{"formula": "gaseous Mg(thd)", "case": "name: (2,2,6,6-tetramethyl-3,5-heptanedionato)magnesium", "xc": "PBE0-D3(BJ)//ωB97X-D3(BJ)", "remark": "not checked against measurements", "vertical ionization energy [eV]": 6.26, "adiabatic IP [eV]": 5.95, "vertical electron affinity [eV]": 0.41, "EA_adiab [eV]": 0.59, "anion vertical electron detachment energy (VEDE) [eV]": 0.78}
{"formula": "amorphous form of Ga2O3", "case": "O atom (bonded to 3 Ga; 3.39 Å from the defect) at an O vacancy holding one H (charge +1; as H on metal; the missing O was bonded to 3 Ga; nearest metals Ga at 1.7 Å, Ga at 1.9 Å, Ga at 2.5 Å, Ga at 3.1 Å and Ga at 3.5 Å)", "xc": "r2SCAN", "remark": "not checked against measurements; a learned potential made the glass; without the cell's charged background, about 0.2 eV higher per unit of positive charge; with the core hole its sign may differ", "initial-state oxygen 1s core-electron binding energy minus its mean value in the film without defects [eV]": -0.11, "defect-induced initial-state shift in the O 1s binding energy of the same atom [eV]": -0.25}
{"formula": "Al(CH3)2I(ads) → Al(CH3)2(ads) + I(ads) on the Cu(111) surface", "xc": "r²SCAN+rVV10//rev-vdW-DF2", "remark": "the same calculation in rev-vdW-DF2 missed its lab check; no saddle was found on the path; the top lies below the separated reactants or products", "ΔE_max of the proposed path vs. adsorbed reactant [eV]": 0.07, "peak energy of the proposed reaction pathway with respect to the gaseous reactant [eV]": -1.97}
{"formula": "bare Pt(111) as against amorphous SiO2 with 4.1 × 10¹⁴ OH/cm²", "case": "initial uptake of MoCl5 after the inhibitor bis(dimethylamino)dimethylsilane (100 Pa; a full layer wherever it stays), precursor gas at 10 Pa", "xc": "transition-state theory on rev-vdW-DF2//r²SCAN+rVV10 (no better than guessing on published processes)", "remark": "this method missed its lab check on sticking probabilities; first steps on ideal surfaces, not a film's selectivity; one patch of a glass that a learned potential made; the slab has a lower form; this approach missed its lab check on selectivity; uptake on Pt(111) may be too high", "log10 of the relative uptake rate on Pt(111) versus SiO2 at 250 °C": 9.2}
{"formula": "amorphous Hf2Si2O5N2 network", "case": "reaction Hf-N + NH3 → Hf-NH2 + H-N of one molecule with one Hf-N bond, at one 2 Å bond picked as typical, with the attacked Hf bonded to 5 O and 1 N, and the leaving N to 2 Si and 1 Hf at angles of 100° and 139° to the bond, in the product", "xc": "r²SCAN+rVV10", "remark": "a learned potential made the glass; other bonds change too; the attacked bond doesn't fully break", "net Bader charge of the hafnium atom under attack [e]": 2.56, "Bader charge of the leaving nitrogen [e]": -1.92, "q_Bader(N of the molecule) [e]": -1.40, "QTAIM charge of the transferred H atom [e]": 0.46}
{"formula": "H/Al3Ti(110) (Al-terminated surface)", "case": "1.4 H atoms per nm², energetically preferred site", "xc": "rev-vdW-DF2", "max. host atom displacement [Å]": 0.13, "lattice distortion energy of the host [eV]": 0.11}
{"formula": "bare, unpassivated (110) NiAl", "case": "N atom (bonded to 2 C and Hf, and to Al of the surface; one of 2 alike) of intact adsorbed Hf(NMe2)4, adsorption density 1.08 nm⁻²", "xc": "r²SCAN on r²SCAN+rVV10 geometries", "initial-state Bader charge of N (no core hole) [e]": -1.44, "QTAIM charge of N in the presence of the core hole, including the hole's charge [e]": -1.30, "extra electrons in the adsorbate's Bader volumes with the core hole relative to the ground state (overestimate of charge transfer)": 0.46}
{"formula": "rupture of the silicon–chlorine bond in Si(OSiH3)(OH)2-Cl (a molecular model of SiO2 with residual chlorine) by the HF2⁻ ion in aqueous medium", "case": "3 added explicit waters, c(etchant) = 1 mol/L, along the associative path", "xc": "r²SCAN-D4/SMD//B3LYP-D4", "remark": "this method missed its lab check; the change with temperature is unreliable", "common logarithm of the transition-state theory (TST) rate per bond per second in 1 molar etchant at 80 °C": 7.8}
{"formula": "diffusion of the Al self-interstitial along the coincidence interface of RuAl(110) with Ta-terminated WC-type TaN(0001)", "case": "lattices matched 6:10 by surface cells, in-plane rotation 24.7°, TaN lattice strained to fit by 1.6% and -0.5%", "xc": "PBEsol", "remark": "the same calculation in r2SCAN missed its lab check; an idealized interface; the defect's lowest form includes an antisite, and might come apart; a path might leave an antisite behind", "minimum migration barrier over directions, relative to the bulk value [eV]": 0.94, "migration barrier in the easiest direction minus the bulk's, plus the segregation energy [eV]": -0.76}
{"formula": "β-Si3N4(0001) surface with OH and NH densities of 6.0 and 6.0 nm⁻², respectively", "case": "reaction O-H* + HfCl4 → O-HfCl3* + HCl at a full inhibitor layer of bis(dimethylamino)dimethylsilane (bound by SiMe2(NMe2)2 + H* → SiC4H12N* + C2H7N; 2.0 per nm²), 1.50 nm² supercell", "xc": "optB88-vdW//r²SCAN+rVV10", "remark": "not checked against measurements; the slab has a lower form", "apparent barrier (transition state vs. separated reactants) [eV]": 0.58, "activation energy E_a referenced to the adsorbed state [eV]": 1.45, "ΔE_TS, inhibited minus uninhibited surface, each at its best site [eV]": 0.51, "adsorbed-product state energy with respect to the isolated reactants [eV]": 0.50, "reaction energy from the separated reactants to the separated products [eV]": 0.59}
{"formula": "pristine (100) surface of TiN", "case": "reaction WCl5 → WCl4* + Cl* at a full inhibitor layer of aniline (bound by aniline → C6H6N* + ½ H2; 4.5 per nm²), 1.78 nm² supercell", "xc": "r²SCAN+rVV10", "interatomic distance between the reacting tungsten and chlorine atoms at the transition state [Å]": 3.07, "interatomic distance between the reacting chlorine and titanium atoms at the transition state [Å]": 2.44}
{"formula": "reaction SiCl3CH3* → CH3* + SiCl3* on Si-terminated PtSi(011) (axes b < a < c)", "xc": "RPBE//rev-vdW-DF2", "apparent activation energy relative to the gas-phase reactant [eV]": 2.10}
{"formula": "loss of CF3 from SiH3(CF3) to give SiH3 in the gas phase", "xc": "r²SCAN-D4//ωB97X-D3(BJ)", "remark": "not checked against measurements", "D_0 [eV]": 3.30}
{"formula": "the reaction Mo((CH3)3CN)2Cl2(g) + 1/2 N2H4(g) → Mo(s) + 2 CH3C(CH2)CH3(g) + H2(g) + 3/2 N2(g) + 2 HCl(g)", "xc": "RPBE//rev-vdW-DF2", "remark": "this method missed its lab check, putting depositions too far uphill", "reaction energy without zero-point or thermal corrections [eV]": 1.92, "free energy change of the reaction at 200 °C, 1 bar of each gas [eV]": -2.18, "free energy change of the reaction at 300 °C, 1 bar of each gas [eV]": -2.89, "free energy change of the reaction at 400 °C, 1 bar of each gas [eV]": -3.61}
{"formula": "phosphorus impurity at the (11-21)[1-100] symmetric tilt boundary in hexagonal close-packed ruthenium", "case": "solute concentration at the boundary of 1 atom/0.84 nm²", "xc": "PBEsol", "remark": "only its sign in r2SCAN was checked against measurements", "Rice-Wang change in work of separation per solute atom, solute at its most stable site on either fracture surface (negative if embrittling) [eV]": -2.19}
{"formula": "amorphous InGaZnO_x (In/Ga/Zn molar ratio 3/1/2)", "case": "O atom (bonded to 1 In, 1 Ga and 2 Zn; 3.71 Å from the defect) at interstitial H (charge +1; as a hydroxyl; nearest metals Zn at 2.3 Å, Zn at 2.3 Å, Zn at 2.5 Å, In at 2.6 Å and In at 2.7 Å)", "xc": "LAK on r²SCAN geometries", "remark": "such values missed their lab check; a learned potential made the glass", "¹⁷O quadrupolar coupling constant C_Q [MHz]": -2.07}
{"formula": "polar Pca2₁ HfO2 with cation-site fractions of 6.25% La and 6.25% Nb", "case": "fully relaxed, one Hf28La2Nb2O64 SQS, uniform switching through the tetragonal P4_2/nmc structure", "xc": "r²SCAN+rVV10", "remark": "not checked against measurements; the tetragonal structure is distorted", "polarisation switching barrier [meV per formula unit]": 54.7, "energy difference between the reversed and initial states at fixed dopant positions [meV per formula unit]": -5.6, "half of the polarisation reversal 2P_s along the c-axis [μC/cm²]": 52.3}
{"formula": "the gas-phase dissociative ionization e⁻ + PH2(OMe) → PH(OMe) + H⁺ + 2 e⁻", "xc": "CCSD(T)//ωB97X-D3(BJ)", "remark": "not checked against measurements", "reaction threshold energy from thermochemistry at 0 K [eV]": 16.90}
{"formula": "In-doped β-Ga2O3 (C2/m, 1.67% of Ga sites substituted, 6.3×10²⁰ cm⁻³)", "case": "neutral dopant in a periodic supercell, site coordinated by 6 O, undoped r2SCAN lattice parameters, without SOC", "xc": "TASK on r²SCAN geometries", "remark": "not checked against measurements", "E_V(doped) − E_V(undoped) with the host cores aligned [eV]": -0.006, "Bloch spectral weight of the VB edge [%]": 99, "projection of the VBM state onto In [%]": 0.2, "conduction-band shift ΔE_c relative to the undoped crystal, aligned at the host cores [eV]": 0.003, "spectral weight retained by the conduction band edge [%]": 100, "In-projected weight of the conduction-band edge [%]": 1.2}
{"formula": "amorphous HfSiO4 network", "case": "reaction Hf-O + HCl → Hf-Cl + H-O of one molecule with one Hf-O bond, one 1.99 Å bond chosen for a low-energy saddle point, first coordination shell 5 O around the attacked Hf and 1 Si + 1 Hf around the leaving O, whose bond angle is 109°", "xc": "PBE0-D3(BJ) on r²SCAN+rVV10 geometries", "remark": "barely checked against measurements; a learned potential made the glass; probably about 0.2 eV too low, to judge by coupled cluster on molecules; the search is unsure in glasses with a metal; the attacked bond doesn't fully break", "TS energy (relative to the isolated molecule and bare glass) [eV]": -0.24, "E_a (from the molecule's lowest state next to the bond) [eV]": 0.26}
{"formula": "a-InGaZnO4 at a low density of 5.53 g/cm³", "case": "O atom (bonded to 3 In; to 3 In and 1 Zn without the defect; 2.47 Å from the defect) at an O vacancy holding one H (charge -1; as H on metal; the missing O was bonded to 4 In; nearest metals In at 1.9 Å, In at 2.0 Å, In at 2.5 Å, In at 2.7 Å and Ga at 3.6 Å)", "xc": "LAK on r²SCAN geometries", "remark": "such values missed their lab check; a learned potential made the glass; metals trap two of the electrons, and in HSE06 such forms are almost never as stable as charge +1; includes a lasting rearrangement of the glass", "¹⁷O quadrupolar coupling constant C_Q [MHz]": -4.08}
{"formula": "[Cu(C2H2N3)(H2O)5]⁺(aq)", "case": "octahedral, doublet, ligand bound by 1 ring N; ligand, in any protonation state: 1,2,4-triazole", "xc": "ωB97M-V/SMD//B3LYP-D4 with no outer waters", "Cu–ligand Wiberg bond order (ring N donor)": 0.31, "lowest Wiberg index between copper and an aqua ligand": 0.07, "Cu–H₂O Wiberg bond order (highest value)": 0.17}
{"formula": "O-deficient, Ga-doped monoclinic HfO2 (P21/c), 18.8% of cation sites holding Ga and 4.69% of O sites empty for charge neutrality", "case": "cell and ions relaxed to zero stress, single Hf26Ga6O61 SQS cell", "xc": "r²SCAN+rVV10", "Z*(Ga), mean [e]": 3.38, "Z*(Hf), mean [e]": 5.02, "Z*(O), mean [e]": -2.47}
{"formula": "4H-SiC", "sg": "P63mc", "case": "vacancy of Si next to interstitial H, 4H polytype, charge -1, C3v symmetry, local vibrational mode: the highest of 3, mainly a stretch of C-H", "xc": "PBEsol at r²SCAN's lattice", "remark": "the ground state's spin is unsure", "vibrational frequency in the harmonic approximation [cm⁻¹]": 2894}